First-principles data

Sc6RuSe2 (P-62m); MS-B86bl; formation energy: -0.81 eV per atom